{"formula": "Ca2SBr2", "sg": "No. 164", "xc": "hybrid DFT (HSE06)", "calculated least direct gap [eV]": 5.30}
{"formula": "VRu3Si2", "sg": "No. 63", "xc": "DFT (r2SCAN)", "volume [Å³/atom]": 12.7}
{"formula": "CoMn2Br6", "sg": "Pnnm", "case": "(100) surface", "xc": "r2SCAN+rVV10", "ionization potential [eV]": 6.49}
{"formula": "Ti3Mn3C", "sg": "No. 227", "xc": "DFT (r2SCAN)", "largest atomic moment [μB]": 3.02, "magnetisation [T]": 0.24, "size of the spin polarisation at Fermi level [%]": 42}
{"formula": "Co2Sb2Se5", "sg": "No. 31", "xc": "r2SCAN+rVV10", "formation energy [eV/atom]": -0.23}
{"formula": "NiSiN2", "sg": "Pna21", "xc": "DFT (r2SCAN)", "formation energy [eV/atom]": -0.64}
{"formula": "ZnS2", "sg": "No. 194", "xc": "r2SCAN+rVV10", "formation energy [eV/atom]": -0.12}
{"formula": "MnFe2CoPt4", "sg": "No. 123", "xc": "DFT (r2SCAN)", "calculated band gap [eV]": 0.00}
{"formula": "Zr3WOs3Si2", "sg": "No. 189", "xc": "DFT (r2SCAN)", "density [g/cm³]": 11.96, "cohesive energy [eV/atom]": 7.17, "states at Fermi level [per eV per atom]": 0.448}
{"formula": "Y5N4", "sg": "C2/m", "xc": "DFT (r2SCAN)", "density [g/cm³]": 5.55, "energy above competing phases [meV/atom]": 11, "cohesive energy [eV/atom]": 6.15, "states at Fermi level [per eV per atom]": 0.18}
{"formula": "MgSiO3", "sg": "P63/mmc", "lab value": "MgSiO3 (enstatite, Pbca): band gap 8.8 eV (300 K, normal-incidence specular reflectance)", "xc": "DD-RSH-CAM", "calculated band gap [eV]": 6.93}
{"formula": "Na2FeSc3O7", "sg": "No. 194", "xc": "r2SCAN+U", "shear modulus [GPa]": 75, "Young's modulus [GPa]": 190}
{"formula": "Sn2V3S6", "sg": "No. 148", "xc": "DFT (r2SCAN)", "formation energy [eV/atom]": -0.83}
{"formula": "SrZrO3", "sg": "No. 74", "xc": "diffusion Monte Carlo on cohesion (with LDA's fixed nodes, against r2SCAN)", "correction by diffusion Monte Carlo to the cohesive energy [eV per atom]": -0.05}
{"formula": "Ge3As6S", "sg": "No. 8", "xc": "r2SCAN+rVV10", "volume [Å³/atom]": 25.1}
{"formula": "LiBe4N3", "sg": "No. 4", "xc": "hybrid DFT (HSE06)", "calculated least direct gap [eV]": 5.31}